- amorphous-phase Al₂O₃ with a clean, unfunctionalized surface, etch step *OH + *OH → *O + H2O(g) (H2O forming from OH and a neighbouring OH; once the site has reacted with 2 HCl), one O whose initial neighbour distances are H 0.97, Al 1.85, Al 1.88, Al 2.40 Å, with the 0.97 Å bond the one that breaks, in a 1.11 nm² cell: HSE06-D3(BJ)//r²SCAN+rVV10 (remark: not checked against measurements; a higher saddle may lie on the way; includes a rearrangement after desorption; one patch of a glass that a learned potential made; the initial surface may have a lower form) overall barrier (largest rise from any state to a later one, desorption included) 1.91 eV
- H penetration into Mo(111), 9.7 H/nm² adlayer (5/cell), weakest-bound atom, subsurface ≤ 2.15 Å deep → 2.15–4.3 Å deep, most stable site of each range, rest on the surface: RPBE on rescaled rev-vdW-DF2 geometries (remark: not checked against measurements) overall barrier (without zero-point energy) 0.18 eV
- H migration (inward) at ZrSi₂(021) (Si termination), axes c < a < b, the most weakly bound atom of an adsorbed layer of 9.8 H atoms/nm² (6 per cell), with the others left on the surface, from its most stable site up to 2.58 Å deep to that 2.58 to 5.16 Å deep: RPBE on rescaled rev-vdW-DF2 geometries (remark: not checked against measurements) overall barrier (without zero-point energy) 0.35 eV
- β-Si₃N₄(0001) terminated with 6.0 NH₂ and 6.0 NH groups per nm², reaction N-H* + Cu(hfac)2 → N-Cu(hfac)* + Hhfac (first ligand exchange), surface supercell of 1.50 nm²: rev-vdW-DF2//r²SCAN+rVV10 (remark: r2SCAN+rVV10 missed its lab check on barriers; the path ends above the lowest product, and the step's own rise may be far lower) overall barrier (largest rise from any state to a later one, desorption included) 1.51 eV
- α-cristobalite SiO2(101) with 4.9 single silanols per nm², reaction O-AlMeCl* + H2O + H2O → O-AlCl(OH)* + CH4 + H2O (co-reactant's ligand exchange; following O-H* + AlMe2Cl → O-AlMeCl* + CH4; the grafted Al is bonded to one O and one OH of the surface), 1.63 nm² cell: RPBE//r²SCAN+rVV10 (remark: r2SCAN+rVV10 missed its lab check on barriers; the path ends above the lowest product, and the step's own rise may be far lower) overall barrier (largest rise from any state to a later one, desorption included) 1.21 eV
- Ta(110) with 7.3 F per nm² on its terrace, etch step *TaF2 + *F → TaF3(g) (the Ta is an adatom, and takes F from the terrace), 1.23 nm² cell: RPBE//r²SCAN+rVV10 (remark: not checked against measurements; a structure isn't fully relaxed) overall barrier (largest rise from any state to a later one, desorption included) 2.39 eV
- N out-diffusion at the Si-terminated C49-TiSi₂(021) surface, axes a < c < b, 1.2 N atoms/nm², from its most stable site 2.37 to 4.73 Å deep to that up to 2.37 Å deep: RPBE on rescaled rev-vdW-DF2 geometries (remark: not checked against measurements; the real surface would probably be partly covered by its own adatoms) overall barrier (without zero-point energy) 1.03 eV
- ZnF₂(110) surface, ligand transfer F* + AlCl(CH3)2 → CH3* + AlFCl(CH3), which hands CH3 to a top Zn atom (originally bonded to 5 F), cell area 1.65 nm²: ωB97M-V//r²SCAN+rVV10 (remark: r2SCAN+rVV10 missed its lab check on barriers; a higher saddle may lie on the way; a more strongly bound state lies off this path) overall barrier (largest rise from any state to a later one, desorption included) 2.50 eV
- inward diffusion of N at the Al-terminated (110) surface of the γ phase of TiAl, indices of the four-atom cell, the most weakly bound atom of an adsorbed layer of 4.4 N atoms/nm² (3 per cell), with the others left on the surface, from its most stable site on the surface to that up to 2.15 Å deep: rev-vdW-DF2 (remark: not checked against measurements; the shallow and deep sites lie at nearly one depth) overall barrier (without zero-point energy) 0.66 eV, zero-point correction to the barrier -0.04 eV, rate prefactor (300 °C) 9.6e+12 s⁻¹
- outward diffusion of B at the ferromagnetic Ni(100) surface, 1.8 B atoms/nm², from its most stable site up to 2.15 Å deep to that on the surface: rev-vdW-DF2 (remark: not checked against measurements; a host atom moved far off its site) overall barrier (without zero-point energy) 0.53 eV, zero-point correction to the barrier -0.02 eV, rate prefactor (300 °C) 7.7e+12 s⁻¹
- α-AlF₃ (011̄2) surface with one additional AlF₃ unit on it, ligand transfer F* + BBr3 → Br* + BFBr2, which hands Br to the added Al atom (originally bonded to 5 F), cell area 1.92 nm²: RPBE//r²SCAN+rVV10 (remark: r2SCAN+rVV10 missed its lab check on barriers; a more strongly bound state lies off this path; the barrier may be largely the molecule's release from another site) overall barrier (largest rise from any state to a later one, desorption included) 0.80 eV
- hydroxylated (001) surface of anatase TiO₂, bearing 4.7 terminal OH groups per square nanometre, reaction O-H* + O-Ti(OiPr)3* → (O)2Ti(OiPr)2* + iPrOH (later ligand exchange; following O-H* + Ti(OiPr)4 → O-Ti(OiPr)3* + iPrOH; the grafted Ti is bonded to one O and one OH of the surface), surface supercell of 1.28 nm²: RPBE//r²SCAN+rVV10 (remark: r2SCAN+rVV10 missed its lab check on barriers; the path ends above the lowest product, and the step's own rise may be far lower) overall barrier (largest rise from any state to a later one, desorption included) 0.20 eV
- m-ZrO₂(1̄11) fluorinated to 18.0 F per nm², ligand transfer F* + CCl4 → Cl* + CFCl3, which hands Cl to a top Zr atom (originally bonded to 5 F and 3 O), cell area 1.33 nm²: HSE06-D3(BJ)//r²SCAN+rVV10 (remark: r2SCAN+rVV10 missed its lab check on barriers; other bonds change too; the product has a lower form; the saddle may be that of another motion; the starting site has a lower form; the surface is metastable, as it has a lower form) overall barrier (largest rise from any state to a later one, desorption included) 1.38 eV
- outward diffusion of N at the Si-terminated NbSi2(10-12) surface, 1.0 N atoms/nm², from its most stable site up to 2.15 Å deep to that on the surface: rev-vdW-DF2 (remark: not checked against measurements) overall barrier (without zero-point energy) 0.55 eV, zero-point correction to the barrier -0.03 eV, rate prefactor (300 °C) 8.6e+12 s⁻¹
- out-diffusion of oxygen at the (101̄1) face of ruthenium, oxygen overlayer of 4.5 atoms/nm² (3 per cell), most loosely bound atom migrating from its most stable interstitial site in the top 2.15 Å to its most stable adsorption site, others left adsorbed: RPBE on rescaled rev-vdW-DF2 geometries (remark: not checked against measurements) overall barrier (without zero-point energy) 0.29 eV
- m-HfO₂(1̄11) surface with mixed hydroxylation, 2.3 bridging and 2.3 terminal OH per nm², reaction O-H* + HfI4 → O-HfI3* + HI (first ligand exchange), surface supercell of 1.31 nm²: HSE06-D3(BJ)//r²SCAN+rVV10 (remark: r2SCAN+rVV10 missed its lab check on barriers; a higher saddle may lie on the way; a lower path may exist; other bonds change too; the path ends above the lowest product, and the step's own rise may be far lower) overall barrier (largest rise from any state to a later one, desorption included) 1.63 eV
- outward diffusion of B at the Al-terminated NiAl(100) surface, 1.5 B atoms/nm², from its most stable site up to 2.15 Å deep to that on the surface: RPBE on rescaled rev-vdW-DF2 geometries (remark: not checked against measurements; a host atom moved far off its site; metastable, as a structure with a displaced host atom lies lower; the saddle leads to a state with a displaced host atom) overall barrier (without zero-point energy) 0.34 eV
- C outdiffusion at Rh(211) (stepped surface), 1.4 C/nm², most stable site at 2.15–4.3 Å depth → most stable site at depth ≤ 2.15 Å: r²SCAN+rVV10 on rescaled rev-vdW-DF2 geometries (remark: the same calculation in rev-vdW-DF2 missed its lab check; the slab may have a lower magnetic state) overall barrier (without zero-point energy) 1.62 eV
- 4H-SiC(0001) saturated with OH, one on every outermost Si atom, reaction O-H* + SiH3(NiPr2) → O-SiH3* + HNiPr2 (first ligand exchange), surface supercell of 0.98 nm²: rev-vdW-DF2//r²SCAN+rVV10 (remark: r2SCAN+rVV10 missed its lab check on barriers; a higher saddle may lie on the way; a lower path may exist; includes a rearrangement after desorption; on the hexagonally stacked one of this polytype's two terraces) overall barrier (largest rise from any state to a later one, desorption included) 0.59 eV
- Ge(001)-(2×1), bare except at the reaction site, reaction B(C2H5)2* → BC2H5* + H* + C2H4(g) (β-hydride elimination; the group's β H atom goes to a surface Ge atom that is three or more bonds from its site) at the two atoms of one dimer (Ge-B(C2H5)2 and Ge-H), surface supercell of 2.56 nm²: r²SCAN+rVV10 (remark: not checked against measurements; a spin crossing wasn't calculated; the saddle covers only part of the step) overall barrier (largest rise from any state to a later one, desorption included) 2.42 eV
- fluorinated bixbyite In2O3(111), with 3.4 F per nm², ligand transfer F* + Hacac → acac* + HF, which hands acac to a top In atom (originally bonded to 3 O and 3 F), 1.78 nm² cell: rev-vdW-DF2//r²SCAN+rVV10 (remark: r2SCAN+rVV10 missed its lab check on barriers; a barrierless path may exist; a higher saddle may lie on the way; a more strongly bound state lies off this path; no saddle was found; the barrier may be largely the molecule's release from another site; the ligand ends on another atom; the reagent may bind far more strongly at the surface's O) overall barrier (largest rise from any state to a later one, desorption included) 0.64 eV
- N out-diffusion at the Al-terminated θ-CuAl₂(001) surface, N coverage 9.6 nm⁻² (7 per cell), least strongly bound atom, lowest-energy site at depth 2.15–5 Å → lowest-energy subsurface site at depth ≤ 2.15 Å, others stay on the surface: r²SCAN+rVV10 on rescaled rev-vdW-DF2 geometries (remark: not checked against measurements; the layer reconstructs the surface, and other reconstructions may be lower; a whole plane shifted sideways, so it may depend on the slab's size; metastable, as a structure with another adatom moved lies lower; a lower minimum on the inner side makes the barrier from there higher; the saddle leads to a state with another adatom moved) overall barrier (without zero-point energy) 1.24 eV